DFT results

Compound	Space group	Method	Orbital moments (spins along c, V) [μB]	Orbital moments (spins along a, V) [μB]
VPd5Zn	P4/mmm	r²SCAN + SOC	0.016	0.017